hybrid DFT (HSE06) predicts that P on Si's site next to a vacancy of N in beta-Si3N4 [P63/m] (charge -3, spin 1/2, on the N site with 3 Si at a mean 1.74 Å, about Cs symmetry) (remark: its atoms moved far from the named sites) has an integrated spin density summed over all N sites of 0.32 electrons, an integrated spin density summed over all P sites of 0.56 electrons and an integrated spin density summed over all Si sites of 0.13 electrons.